Relaxed structures from a DFT study of interstitial H near the interface of orthorhombic Hf0.5Zr0.5O2(100) on amorphous Al2O3

They can include metastable forms and reference structures, such as a clean host or a free molecule. Learned potentials proposed many of the starting structures, and made any amorphous part.

A periodic cell (Al54HHf25O181Zr25, charge -1), relaxed in HSE06:
286
Lattice="11.3069 0 0 0.0483 11.343 0 0 0 24.4208" pbc="T T T"
O 6.196 1.597 0.088
O 3.601 8.163 0.138
O 7.557 8.656 0.131
O 4.466 10.795 0.121
O 1.355 3.391 0.153
O 4.702 4.486 0.224
O 8.629 6.086 0.177
O 10.086 10.054 0.415
O 9.033 2.183 0.54
O 11.142 6.437 0.516
O 1.809 10.983 0.527
Zr 6.413 11.112 0.954
Zr 1.903 1.644 1.12
Zr 8.863 4.224 1.132
Zr 4.145 6.374 1.052
Zr 11.103 8.288 1.222
Hf 1.075 5.054 1.409
Hf 5.533 3.039 1.453
Hf 7.555 7.19 1.507
Hf 3.244 9.726 1.469
Hf 9.879 0.601 1.553
O 3.769 1.831 1.8
O 8.153 10.958 1.978
O 10.641 4.064 2.089
O 1.528 8.611 2.084
O 5.919 6.173 2.242
O 9.453 7.91 2.427
O 0.418 1.136 2.487
O 7.299 3.406 2.541
O 2.795 5.639 2.518
O 5.089 10.208 2.475
O 6.047 1.216 2.706
O 3.851 7.999 2.745
O 1.624 3.395 2.779
O 8.361 5.655 2.802
O 10.549 10.289 2.897
O 0.383 6.416 3.095
O 7.101 8.536 3.106
O 2.652 10.943 3.127
O 9.402 1.77 3.223
O 4.879 3.946 3.211
Zr 4.345 0.629 3.726
Zr 8.789 9.646 3.707
Zr 11.144 2.888 3.772
Zr 2.108 7.427 3.787
Zr 6.588 5.121 3.86
Hf 7.564 1.833 4.069
Hf 3.073 4.081 4.107
Hf 9.884 6.361 4.068
Hf 5.329 8.645 4.088
Hf 0.805 10.89 4.105
O 3.198 2.021 4.631
O 7.738 11.113 4.64
O 10.025 4.336 4.672
O 5.461 6.614 4.708
O 0.965 8.86 4.665
O 0.16 1.279 5.121
O 2.424 5.822 5.117
O 9.225 8.096 5.089
O 4.699 10.388 5.121
O 6.949 3.524 5.168
O 5.818 1.289 5.381
O 1.327 3.542 5.406
O 8.104 5.823 5.38
O 3.567 8.119 5.389
O 10.393 10.362 5.462
O 8.852 2.026 5.826
O 4.362 4.298 5.833
O 11.142 6.574 5.804
O 6.64 8.861 5.8
O 2.108 11.093 5.833
Zr 1.958 1.782 6.405
Zr 8.754 4.077 6.408
Zr 4.235 6.36 6.407
Zr 11.015 8.624 6.41
Zr 6.515 10.895 6.395
Hf 9.982 0.611 6.727
Hf 5.497 2.869 6.743
Hf 0.968 5.14 6.718
Hf 7.772 7.417 6.71
Hf 3.267 9.694 6.745
O 3.785 1.723 7.312
O 10.588 3.986 7.302
O 6.086 6.267 7.253
O 1.538 8.602 7.311
O 8.311 10.836 7.331
O 0.459 1.111 7.717
O 7.262 3.413 7.738
O 2.734 5.671 7.695
O 9.53 7.95 7.76
O 5.056 10.204 7.797
O 8.459 5.668 7.981
O 3.905 7.956 8.004
O 6.142 1.153 8.056
O 1.62 3.388 8.056
O 10.64 10.203 8.05
O 0.391 6.297 8.441
O 7.177 8.518 8.45
O 9.413 1.774 8.482
O 4.91 3.986 8.484
O 2.7 10.816 8.498
Zr 11.121 2.859 9.047
Zr 6.643 5.154 9.003
Zr 2.131 7.376 9.008
Zr 4.397 0.573 9.062
Zr 8.846 9.71 9.097
Hf 0.837 10.801 9.298
Hf 7.625 1.831 9.428
Hf 3.116 3.984 9.371
Hf 9.897 6.386 9.351
Hf 5.399 8.568 9.409
O 5.393 6.529 9.822
O 0.947 8.805 9.927
O 3.214 1.959 9.959
O 10.087 4.361 9.992
O 7.729 11.165 10.008
O 2.478 5.719 10.224
O 0.229 1.187 10.268
O 7.072 3.587 10.307
O 9.319 8.112 10.408
O 8.081 5.892 10.535
O 4.758 10.324 10.508
O 1.317 3.473 10.722
O 3.537 8.05 10.651
O 10.303 10.436 10.651
O 5.749 1.34 10.752
O 6.814 8.9 11.006
O 8.906 2.004 11.171
O 4.387 4.215 11.235
O 11.141 6.605 11.159
O 2.122 10.919 11.187
Zr 1.856 1.545 11.532
Zr 8.623 4.152 11.64
Zr 4.115 6.264 11.626
Zr 11.058 8.753 11.658
Zr 6.509 10.849 11.739
Hf 0.798 5.046 11.889
Hf 7.896 7.42 11.964
Hf 3.38 9.518 12.111
Hf 9.974 0.582 12.226
Hf 5.299 2.7 12.263
O 5.912 6.852 12.321
O 10.444 4.122 12.645
O 2.368 5.904 12.71
O 3.391 1.953 12.778
O 1.504 8.518 12.78
O 8.426 10.662 12.805
O 0.358 1.637 12.921
O 7.09 3.36 12.935
O 8.292 5.689 13.069
O 9.677 8.056 13.103
O 5.2 9.752 13.145
O 11.149 10.353 13.097
O 6.097 0.877 13.262
O 3.807 7.681 13.391
O 9.409 1.978 13.916
Al 10.954 2.985 13.935
O 1.361 3.864 13.887
Al 5.608 7.805 13.861
O 7.39 8.212 13.873
O 2.864 10.418 13.901
Al 2.113 7.147 14.027
O 4.398 3.778 14.146
Al 2.869 2.89 14.194
Al 8.602 9.508 14.223
Al 1.191 9.893 14.214
Al 7.896 2.74 14.356
O 0.335 6.367 14.411
Al 7.67 5.77 14.718
Al 10.205 7.35 14.701
O 5.908 6.078 14.771
Al 6.415 0.349 14.927
Al 4.19 9.941 15.023
Al 4.461 5.166 15.198
O 2.745 5.801 15.33
O 1.601 8.403 15.279
O 8.054 4.165 15.386
Al 0.972 4.972 15.379
O 10.074 9.041 15.356
O 7.742 10.557 15.41
O 6.929 1.893 15.498
O 2.303 2.089 15.545
O 10.803 3.906 15.543
O 5.214 8.504 15.452
O 9.003 6.51 15.69
O 0.761 10.956 15.651
O 5.029 11.319 15.805
Al 1.663 0.876 16.517
O 3.216 9.929 16.543
Al 9.367 4.089 16.589
Al 10.948 9.986 16.6
O 4.409 4.889 16.949
Al 6.138 8.108 16.915
O 7.89 8.498 17.048
Al 2.176 8.636 16.953
Al 7.329 2.124 17.183
O 9.096 2.425 17.182
O 1.139 5.238 17.209
Al 8.073 10.293 17.24
O 6.628 6.432 17.401
O 9.773 10.953 17.447
Al 2.889 5.655 17.49
Al 4.337 10.978 17.489
Al 8.559 6.876 17.626
O 7.274 0.517 17.774
O 0.485 1.376 17.754
O 3.058 7.373 17.762
O 0.676 9.17 17.802
O 2.805 0.649 17.852
Al 5.881 4.904 17.937
O 5.394 9.368 17.87
O 6.426 3.287 17.984
O 8.972 5.096 17.978
Al 10.1 1.276 18.086
O 10.316 7.151 18.268
Al 0.191 5.846 18.602
H 7.826 9.896 18.812
O 5.022 0.1 19.044
Al 1.666 1.068 19.192
O 3.078 5.329 19.297
Al 0.044 8.332 19.316
O 1.203 6.987 19.489
Al 7.07 11.268 19.466
Al 4.98 9.299 19.568
O 10.107 2.077 19.704
O 5.805 4.984 19.699
O 7.952 6.812 19.724
Al 3.054 7.265 19.75
O 1.631 2.82 19.756
O 10.814 4.702 19.758
O 3.186 9.204 19.794
Al 8.999 5.124 19.945
O 4.962 7.53 19.869
O 0.55 11.191 20.031
Al 3.021 3.853 20.234
O 9.86 8.885 20.182
O 8.736 0.144 20.277
O 6.725 1.567 20.341
O 4.42 2.805 20.25
O 8.081 3.672 20.301
Al 4.529 1.045 20.442
Al 11.318 3.146 20.373
Al 6.235 3.359 20.369
Al 6.27 6.504 20.352
O 2.804 0.538 20.519
O 6.303 10.006 20.502
Al 8.525 1.927 20.651
Al 10.258 10.587 20.705
Al 2.069 10.241 20.753
O 0.848 8.927 20.987
Al 8.892 7.684 21.132
O 9.309 5.982 21.557
O 3.045 7.163 21.822
O 2.481 4.269 21.932
O 4.99 0.365 22.053
O 0.146 2.725 22.095
O 6.398 6.278 22.087
O 7.769 8.683 22.071
O 6.147 3.542 22.223
Al 6.255 10.339 22.195
O 8.666 2.083 22.43
O 0.468 6.346 22.444
Al 0.27 8.11 22.418
O 2.8 10.082 22.424
O 10.318 10.512 22.456
Al 2.125 5.887 22.64
O 5.301 8.902 22.674
Al 3.597 8.538 22.825
Al 1.722 2.961 22.894
O 9.881 7.949 22.95
Al 3.604 0.147 23.127
Al 6.606 7.782 23.134
Al 7.167 2.512 23.303
Al 10.056 5.994 23.285
O 2.67 1.594 23.401
Al 10.137 2.453 23.431
Al 6.038 4.989 23.381
Al 8.85 9.546 23.422
O 7.416 10.847 23.453
O 10.033 4.216 23.775
Al 0.247 10.654 23.842
O 0.827 8.918 23.852
O 11.13 1.073 24.227
O 7.111 3.945 24.417
O 2.429 5.811 24.37
O 5.929 6.674 24.351

A periodic cell (Al108HHf50O362Zr50, charge +1), relaxed in HSE06:
571
Lattice="11.3553 11.343 0 -11.2586 11.343 0 0 0 24.4208" pbc="T T T"
O -7.689 8.173 0.12
O 3.63 8.17 0.138
O -3.759 8.662 0.099
O 7.554 8.667 0.105
O -6.824 10.774 0.089
O 4.49 10.765 0.093
O -5.053 12.943 0.094
O 6.256 12.941 0.097
O -4.143 15.31 0.057
O 7.164 15.309 0.058
O 1.393 3.397 0.165
O -2.672 6.1 0.172
O 1.434 14.734 0.164
O -6.554 15.838 0.233
O 4.754 15.835 0.229
O -2.618 17.447 0.167
O -1.223 10.066 0.391
O -1.174 21.408 0.388
O -0.163 6.455 0.503
O -9.495 10.991 0.513
O 1.82 10.993 0.517
O -2.283 13.527 0.491
O 9.02 13.527 0.477
O -0.115 17.803 0.506
Zr -4.898 11.118 0.948
Zr 6.412 11.12 0.961
Zr 4.158 6.38 1.075
Zr -9.344 12.983 1.133
Zr 1.961 12.986 1.137
Zr 4.198 17.726 1.056
Zr -2.437 4.248 1.151
Zr -0.2 8.303 1.236
Zr -2.387 15.589 1.152
Zr -0.15 19.652 1.239
Hf 1.079 5.064 1.426
Hf 1.129 16.407 1.418
Hf -3.749 7.21 1.505
Hf -8.057 9.734 1.462
Hf 3.25 9.737 1.476
Hf 9.919 11.962 1.549
Hf -5.717 14.386 1.468
Hf 5.588 14.389 1.465
Hf -3.691 18.556 1.51
Hf -1.389 11.958 1.554
O -7.479 13.173 1.803
O 3.828 13.169 1.802
O -3.153 10.959 1.957
O 8.159 10.96 1.96
O -0.657 4.052 2.076
O 1.54 8.618 2.077
O -0.607 15.398 2.079
O 1.588 19.962 2.079
O -5.38 6.188 2.237
O 5.935 6.194 2.242
O -1.857 7.925 2.417
O -1.804 19.27 2.423
O 0.415 1.147 2.483
O 2.797 5.649 2.528
O -6.221 10.224 2.462
O 5.088 10.225 2.47
O 0.466 12.488 2.49
O 2.844 16.994 2.522
O -3.951 14.762 2.564
O 7.354 14.76 2.563
O -7.452 8.009 2.737
O 3.858 8.009 2.744
O -5.205 12.568 2.706
O 6.103 12.566 2.709
O 1.625 3.407 2.787
O -2.941 5.671 2.796
O 1.676 14.749 2.787
O -2.887 17.014 2.799
O -0.756 10.298 2.875
O -0.706 21.642 2.874
O 0.378 6.43 3.082
O -4.208 8.553 3.095
O 7.104 8.556 3.1
O -8.659 10.958 3.112
O 2.65 10.956 3.12
O 0.429 17.77 3.087
O -1.86 13.125 3.207
O 9.444 13.126 3.202
O -6.376 15.306 3.211
O 4.928 15.3 3.214
Zr -2.515 9.658 3.707
Zr 8.797 9.659 3.713
Zr -6.912 11.981 3.726
Zr 4.396 11.984 3.732
Zr -0.159 2.893 3.779
Zr 2.112 7.435 3.792
Zr -0.11 14.238 3.78
Zr 2.163 18.777 3.79
Zr -4.717 5.132 3.863
Zr -4.664 16.475 3.867
Hf 3.075 4.088 4.116
Hf -1.422 6.372 4.075
Hf -5.976 8.651 4.088
Hf 5.334 8.652 4.093
Hf -10.501 10.897 4.101
Hf 0.802 10.9 4.103
Hf -3.697 13.19 4.078
Hf 7.611 13.191 4.08
Hf 3.123 15.433 4.117
Hf -1.369 17.714 4.08
O -3.571 11.123 4.63
O 7.738 11.123 4.635
O -8.064 13.371 4.63
O 3.243 13.374 4.633
O -1.285 4.345 4.668
O -5.85 6.621 4.709
O 5.463 6.623 4.709
O 0.958 8.869 4.653
O -1.235 15.688 4.671
O 1.007 20.208 4.658
O 0.156 1.284 5.119
O 2.417 5.831 5.119
O -2.085 8.106 5.084
O -6.61 10.393 5.113
O 4.699 10.395 5.12
O 0.204 12.632 5.126
O 2.466 17.175 5.125
O -2.035 19.448 5.091
O -4.315 14.882 5.184
O 6.99 14.882 5.184
O 1.32 3.548 5.407
O -3.204 5.833 5.38
O -7.743 8.126 5.387
O 3.565 8.127 5.382
O -0.921 10.374 5.445
O -5.443 12.643 5.374
O 5.864 12.643 5.38
O 1.371 14.895 5.413
O -3.152 17.175 5.386
O -0.873 21.713 5.45
O -0.168 6.583 5.8
O -4.67 8.867 5.795
O 6.638 8.868 5.803
O -9.205 11.097 5.828
O 2.102 11.101 5.83
O -2.406 13.382 5.824
O 8.902 13.381 5.822
O -6.902 15.649 5.836
O 4.402 15.65 5.842
O -0.12 17.924 5.811
Zr -2.559 4.087 6.413
Zr 4.231 6.367 6.407
Zr -0.299 8.635 6.403
Zr -4.796 10.903 6.388
Zr 6.513 10.904 6.395
Zr -9.305 13.131 6.404
Zr 2.001 13.133 6.408
Zr -2.508 15.429 6.416
Zr 4.277 17.71 6.411
Zr -0.249 19.976 6.409
Hf 0.961 5.146 6.719
Hf -3.545 7.424 6.713
Hf -8.048 9.7 6.744
Hf 3.261 9.702 6.741
Hf -1.278 11.963 6.726
Hf 10.027 11.961 6.727
Hf -5.763 14.22 6.744
Hf 5.543 14.222 6.749
Hf 1.012 16.49 6.73
Hf -3.493 18.767 6.719
O -0.729 3.997 7.308
O -5.23 6.274 7.262
O 6.081 6.274 7.259
O 1.534 8.603 7.298
O -2.995 10.838 7.316
O 8.311 10.839 7.327
O -7.476 13.072 7.304
O 3.83 13.073 7.31
O -0.679 15.343 7.312
O 1.579 19.948 7.314
O 0.454 1.117 7.724
O 2.729 5.674 7.696
O 0.505 12.463 7.733
O 2.778 17.019 7.713
O -1.785 7.959 7.757
O -6.258 10.211 7.791
O 5.051 10.212 7.799
O -3.995 14.762 7.759
O 7.31 14.762 7.758
O -1.733 19.302 7.769
O 1.61 3.393 8.047
O -2.861 5.677 7.989
O -7.413 7.962 8.01
O 3.9 7.961 7.995
O -0.665 10.21 8.035
O -5.116 12.502 8.038
O 6.189 12.502 8.05
O -2.81 17.022 7.999
O -0.619 21.552 8.047
O 1.658 14.742 8.062
O 0.379 6.306 8.44
O -4.138 8.528 8.45
O 7.174 8.528 8.46
O -8.615 10.819 8.498
O 2.693 10.82 8.496
O -1.851 13.125 8.482
O 9.454 13.122 8.484
O -6.352 15.337 8.483
O 4.951 15.332 8.493
O 0.43 17.647 8.457
Zr -0.193 2.862 9.044
Zr -4.68 5.16 9.015
Zr 2.12 7.388 8.995
Zr -6.865 11.923 9.045
Zr 4.434 11.93 9.05
Zr -4.63 16.504 9.014
Zr 2.17 18.729 9.015
Zr -2.462 9.718 9.078
Zr 8.849 9.715 9.09
Zr -0.149 14.213 9.053
Hf -1.422 6.395 9.348
Hf -10.476 10.805 9.301
Hf 0.827 10.821 9.296
Hf 3.104 3.998 9.357
Hf -5.918 8.573 9.408
Hf 5.385 8.581 9.4
Hf -3.65 13.197 9.418
Hf 7.66 13.191 9.426
Hf 3.151 15.347 9.374
Hf -1.374 17.74 9.362
O -5.926 6.537 9.837
O 5.386 6.545 9.828
O 0.937 8.815 9.916
O -8.052 13.309 9.939
O 0.983 20.151 9.938
O -1.213 4.373 10.009
O -3.582 11.177 9.981
O 7.723 11.171 9.999
O 3.251 13.313 9.953
O -1.172 15.72 10.011
O 2.453 5.731 10.217
O 2.5 17.077 10.249
O 0.205 1.186 10.287
O 0.247 12.542 10.301
O -4.226 14.937 10.344
O 7.089 14.934 10.342
O -2.008 8.122 10.411
O -1.964 19.464 10.431
O -3.234 5.886 10.547
O -6.559 10.332 10.511
O 4.742 10.339 10.516
O 3.521 8.068 10.634
O -0.999 10.443 10.629
O -3.189 17.229 10.561
O 1.311 3.472 10.703
O -7.778 8.06 10.672
O 10.305 10.433 10.655
O -5.512 12.688 10.714
O 5.791 12.694 10.731
O 1.362 14.823 10.727
O -4.519 8.901 11.008
O 6.77 8.903 11.026
O -0.186 6.623 11.165
O -9.192 10.92 11.195
O 2.102 10.928 11.185
O -2.364 13.38 11.165
O 8.948 13.367 11.175
O -6.9 15.576 11.222
O 4.418 15.585 11.236
O -0.14 17.967 11.19
Zr -9.388 12.896 11.516
Zr 1.914 12.903 11.537
Zr 4.09 6.279 11.612
Zr -0.256 8.763 11.634
Zr 4.145 17.623 11.648
Zr -2.682 4.161 11.653
Zr -4.79 10.861 11.699
Zr 6.507 10.866 11.708
Zr -2.637 15.507 11.664
Zr -0.204 20.101 11.666
Hf 0.781 5.049 11.856
Hf 0.84 16.403 11.882
Hf -3.433 7.418 11.96
Hf -3.402 18.757 11.971
Hf -7.916 9.539 12.12
Hf 3.379 9.536 12.094
Hf -1.258 11.966 12.172
Hf 10.052 11.952 12.195
Hf -5.938 14.072 12.216
Hf 5.365 14.077 12.235
O -5.407 6.85 12.343
O 5.894 6.824 12.344
O -0.859 4.133 12.662
O 2.329 5.918 12.699
O -2.87 10.69 12.711
O -7.85 13.303 12.748
O -0.809 15.489 12.665
O 2.382 17.276 12.744
O 1.486 8.546 12.779
O 8.419 10.694 12.766
O 3.449 13.339 12.767
O 1.551 19.885 12.799
O 0.383 1.645 12.92
O 0.418 13.003 12.931
O -4.17 14.736 12.96
O 7.147 14.719 12.968
O -2.994 5.71 13.1
O -1.629 8.088 13.124
O -0.206 10.363 13.107
O -2.947 17.065 13.124
O -0.138 21.701 13.126
O -6.099 9.783 13.188
O 5.184 9.795 13.2
O 6.137 12.25 13.23
O -5.156 12.253 13.213
O -1.608 19.443 13.159
O 3.789 7.697 13.341
O -7.495 7.703 13.441
O -3.911 8.257 13.836
O -1.867 1.982 13.919
Al -0.332 2.991 13.943
O 1.37 3.863 13.898
Al -5.678 7.816 13.889
Al 5.577 7.812 13.875
O 7.347 8.238 13.857
O -8.429 10.442 13.909
O 2.845 10.464 13.873
O -1.849 13.35 13.914
Al 2.105 7.158 14.007
Al -0.309 14.345 13.956
O 1.397 15.223 13.952
Al -2.626 9.512 14.075
Al 8.638 9.489 14.104
O -6.838 15.102 14.122
O 4.448 15.16 14.141
Al 2.15 18.515 14.059
Al 2.884 2.882 14.17
Al 1.185 9.918 14.173
Al 2.927 14.257 14.2
Al 1.255 21.265 14.201
Al -3.36 14.103 14.369
Al 7.976 14.075 14.363
O 0.323 6.386 14.471
O 0.33 17.738 14.517
Al -3.625 5.755 14.746
Al -1.126 7.355 14.729
O -5.375 6.092 14.796
O 5.882 6.093 14.812
Al -4.849 11.675 14.84
Al 6.454 11.655 14.85
Al -3.616 17.146 14.754
Al -1.107 18.721 14.777
Al -7.087 9.945 15.015
Al 4.175 9.998 14.979
Al 4.463 5.125 15.181
Al 4.519 16.537 15.199
O 2.771 5.788 15.304
O 1.626 8.424 15.264
O 7.721 10.466 15.333
O -3.511 10.557 15.27
O 1.627 19.781 15.296
O -3.215 4.149 15.415
Al 1 4.972 15.38
O -1.254 9.052 15.397
O -3.207 15.531 15.417
Al 0.994 16.323 15.423
O 2.798 17.176 15.368
O -1.251 20.421 15.428
O -6.026 8.527 15.497
O 5.063 8.485 15.452
O 7.099 13.118 15.5
O -4.258 13.16 15.502
O 2.42 13.413 15.549
O -0.48 3.898 15.59
O 0.782 10.973 15.627
O -8.895 13.449 15.555
O -0.491 15.25 15.606
O -2.372 6.599 15.739
O -10.515 10.983 15.651
O -6.227 11.312 15.813
O 5.061 11.33 15.808
O -2.413 18.026 15.791
O -8.061 9.928 16.539
O 3.213 9.996 16.535
Al 1.752 12.212 16.511
Al -9.575 12.251 16.513
Al -1.924 4.032 16.641
Al -0.279 9.967 16.578
Al -0.25 21.336 16.591
Al -1.937 15.36 16.656
Al 2.239 8.645 16.906
O 4.466 4.877 16.95
Al -5.17 8.152 16.998
Al -3.082 10.309 16.964
Al 8.229 10.369 17.001
O 4.5 16.259 16.952
Al 2.247 19.988 16.956
Al 5.239 7.85 17.08
O 1.227 5.27 17.213
Al -3.934 13.327 17.199
Al 7.401 13.363 17.192
O 1.226 16.556 17.241
O -2.212 2.378 17.276
O -3.431 8.635 17.334
O -2.181 13.689 17.262
O -4.642 6.468 17.436
O -1.474 10.907 17.447
O 9.839 11.008 17.407
Al 2.968 5.661 17.503
O 6.513 6.585 17.469
O 3.43 7.405 17.494
Al -6.953 10.994 17.498
Al 4.361 11.014 17.492
Al 2.973 17.009 17.474
Al -2.734 6.895 17.688
O 0.552 12.702 17.747
Al -2.752 18.214 17.715
O 0.516 1.438 17.755
O 8.285 8.777 17.811
O 0.757 9.166 17.777
O -3.929 11.641 17.776
O 7.345 11.677 17.788
O 3.113 18.727 17.789
O 0.727 20.49 17.81
O -5.952 9.412 17.936
O 5.36 9.397 17.896
O -8.452 11.974 17.859
O 2.884 12.015 17.877
O -4.814 14.564 17.902
O 6.491 14.584 17.876
Al -5.282 16.209 17.913
Al 5.989 16.218 17.911
O -2.28 5.103 17.994
O -2.427 16.418 17.99
Al -1.122 12.568 18.145
Al -1.149 1.277 18.179
O -0.939 7.169 18.286
O -0.928 18.398 18.323
Al 0.259 5.879 18.576
Al 0.31 17.156 18.64
H 8.707 8.918 18.697
O -6.19 11.644 19.002
O 5.104 11.533 19.07
Al -9.585 12.449 19.179
Al 1.704 12.409 19.182
O 3.166 5.402 19.325
O 1.372 7.07 19.303
Al 0.097 8.364 19.299
O 3.147 16.673 19.3
Al 0.087 19.644 19.307
Al -4.373 11.433 19.484
Al 6.982 11.461 19.51
O 1.269 18.327 19.533
Al -6.32 9.21 19.617
Al 5.031 9.311 19.608
O 1.699 2.871 19.749
O -3.309 6.819 19.721
O -0.441 16.006 19.732
O -5.373 16.301 19.677
O 5.912 16.288 19.678
O -3.276 18.157 19.736
O -1.104 2.14 19.762
O -0.402 4.773 19.775
O -8.098 9.193 19.843
O 3.241 9.192 19.836
O -1.083 13.375 19.759
O 1.709 14.162 19.759
Al 3.109 18.577 19.771
Al 3.114 7.268 19.949
O -6.321 7.47 19.875
O 5.006 7.53 19.862
Al -2.24 5.151 19.953
O 0.544 11.133 19.986
O -10.761 11.21 19.981
Al -2.231 16.466 19.954
O -2.551 11.467 20.116
O 8.828 11.523 20.058
O -1.474 20.261 20.079
O -1.428 8.9 20.153
Al 3.089 15.208 20.246
O -3.174 3.716 20.308
Al 3.071 3.905 20.257
Al -4.988 6.466 20.347
Al 6.311 6.485 20.348
O -6.803 14.194 20.333
O 4.494 14.165 20.326
O -3.129 15.014 20.319
Al 0.1 3.22 20.409
O -4.92 10.006 20.369
O 6.481 10.008 20.377
Al -6.793 12.432 20.449
O -4.48 12.971 20.367
O 6.858 12.994 20.359
Al 0.101 14.487 20.404
O -8.479 11.894 20.512
O 2.808 11.872 20.525
Al 4.486 12.413 20.464
Al -4.977 14.728 20.479
Al 6.327 14.735 20.486
Al 8.657 13.335 20.638
Al -9.254 10.247 20.742
Al -1.077 10.601 20.67
Al 10.274 10.601 20.667
Al -2.685 13.278 20.65
Al 2.062 10.223 20.759
O 0.891 8.858 20.966
O 0.82 20.304 20.96
Al -2.383 7.703 21.148
Al -2.335 19.024 21.181
O -1.965 5.998 21.562
O -1.924 17.313 21.56
O 3.072 7.161 21.842
O 3.079 18.518 21.816
O 2.516 4.307 21.945
O 2.551 15.625 21.936
O -3.553 8.714 22.034
O -6.257 11.641 21.975
O 5.053 11.625 21.972
O 0.217 2.768 22.116
O -4.872 6.258 22.082
O 7.755 8.7 22.051
Al -4.988 10.295 22.12
Al 6.335 10.293 22.129
O 0.243 14.08 22.118
O -4.845 17.61 22.082
O -5.023 14.878 22.29
O 6.288 14.869 22.293
O 0.484 6.365 22.432
Al 0.265 8.123 22.424
O -8.528 10.088 22.412
O 2.795 10.083 22.424
O -0.974 10.54 22.417
O 10.294 10.559 22.417
O -2.531 13.398 22.414
O 8.789 13.417 22.402
O 0.526 17.685 22.443
Al 0.344 19.444 22.416
O -6.004 8.886 22.569
O 5.31 8.889 22.567
Al 2.128 5.898 22.683
Al 2.185 17.233 22.652
Al -7.707 8.551 22.814
Al 3.615 8.563 22.849
Al 1.79 2.979 22.918
O -1.439 7.979 22.909
Al 1.821 14.311 22.914
O -1.377 19.321 22.863
Al -4.702 7.778 23.115
Al 6.606 7.777 23.128
Al -7.625 11.479 23.105
Al 3.688 11.479 23.118
Al -1.243 6 23.301
Al -1.185 17.328 23.298
Al -1.12 2.472 23.422
Al -2.462 9.57 23.422
Al 8.852 9.582 23.416
O -3.881 10.858 23.408
O 7.433 10.864 23.409
O -8.532 12.942 23.388
O 2.774 12.939 23.385
Al -3.969 13.847 23.402
Al -1.084 13.803 23.431
Al 7.354 13.844 23.41
Al -5.2 16.331 23.418
Al 6.111 16.329 23.415
O -1.264 4.225 23.781
O 0.823 8.933 23.846
Al 0.25 10.672 23.839
O -1.216 15.559 23.784
O 0.862 20.275 23.839
Al 0.293 22.015 23.829
O -0.173 1.093 24.231
O -0.126 12.431 24.242
O -5.381 6.683 24.336
O 5.931 6.682 24.343
O 2.431 5.833 24.395
O 2.479 17.165 24.378
